At the r2SCAN+rVV10 level, a surface Hf atom (bonded to 6 O, and to O of the adsorbate; 3.3 Å below the adsorbate-free surface's top heavy atom) beside intact adsorbed benzaldehyde on amorphous HfO2 with 6.7 OH per nm² (coverage 0.84 per nm²) (remark: one small patch, and a learned potential made the glass) shows a minimum Hf–O bond length of 2.01 Å, a maximum Hf–O bond length of 2.28 Å and a Hf–O bond length to the adsorbate of 2.36 Å.